First-principles data

Q: What does r2SCAN give for orthorhombic Ag7SeS2F2 [Imm2]?
A: The reflectivity at 450 nm is 26 %, the reflectivity at 550 nm is 23 %, the reflectivity at 633 nm is 20 % and the reflectivity at 650 nm is 19 %.

Task: estimate the r2SCAN result for monoclinic CsCaZnF6 [C2/m].
Answer: atomic volume 16.4 A^3/atom

Q: What does r2SCAN give for La2Pd3AgSn4 [P-4m2]?
A: The average La Bader charge is 1.59 e, the average Pd Bader charge is -0.96 e, the average Ag Bader charge is -0.48 e and the average Sn Bader charge is 0.05 e.

Q: What does r2SCAN give for orthorhombic MgZrZn10 [Pmmm]?
A: The average Mg Bader charge is 1.56 e, the average Zr Bader charge is 1.43 e and the average Zn Bader charge is -0.30 e.

Task: estimate the GW (G0W0@r2SCAN) result for monoclinic Al(OH)2Cl·2H2O [C2/c].
Answer: computed band-gap energy 9.11 eV

Q: What does r2SCAN give for monoclinic Hg2PuF4 [C2/m]?
A: The atomic volume is 25.8 A^3/atom.

Q: What does r2SCAN give for Zr2CoPt [Amm2]?
A: The n(Zr 4d) per atom summed over filled states is 3.0, the Zr 4d-band center vs. E_F (occupied states) is -2.33 eV, the n(Co 3d) per atom summed over filled states is 7.9, the Co 3d-band center vs. E_F (occupied states) is -1.79 eV, the n(Pt 5d) per atom summed over filled states is 8.9 and the Pt 5d-band center vs. E_F (occupied states) is -4.24 eV.

Task: estimate the r2SCAN result for ScTa2Co9 [R-3m].
Answer: EFG V_zz (Sc) 2.77 ×10²¹ V/m², asymmetry parameter η of the Sc EFG tensor 0.00, magnitude of the Sc quadrupole coupling constant 14.7 MHz, frequency of the uppermost Sc NQR line 3.16 MHz, EFG V_zz (Ta) 16.9 ×10²¹ V/m² and asymmetry parameter η of the Ta EFG tensor 0.00

Q: What does r2SCAN give for orthorhombic Hf3NiP2 [Pnma]?
A: The n(Hf 5d) per atom summed over filled states is 3.2, the Hf 5d-band center vs. E_F (occupied states) is -2.74 eV, the n(Ni 3d) per atom summed over filled states is 8.8, the Ni 3d-band center vs. E_F (occupied states) is -2.86 eV, the n(P 3p) per atom summed over filled states is 3.7 and the P 3p-band center vs. E_F (occupied states) is -4.82 eV.

Q: What does r2SCAN+rVV10 give for monoclinic Ca3P [P21/m]?
A: The C44 is 19.6 GPa, the C55 is 16.1 GPa, the C66 is 9.0 GPa, the C15 is 1.2 GPa, the C25 is -3.2 GPa and the C35 is 4.2 GPa.

Task: estimate the r2SCAN+rVV10 result for monoclinic Tl3Pb2PuTe6 [C2/m].
Answer: nearest-neighbour Pu–Te distance 3.05 Å, nearest-neighbour Pb–Te distance 3.22 Å and nearest-neighbour Tl–Te distance 3.30 Å

Q: What does r2SCAN give for Ca4MgAl3 [Pbcm]?
A: The EFG V_zz (Mg) is -2.08 ×10²¹ V/m², the asymmetry parameter η of the Mg EFG tensor is 0.43, the magnitude of the Mg quadrupole coupling constant is 10.0 MHz and the frequency of the uppermost Mg NQR line is 2.90 MHz.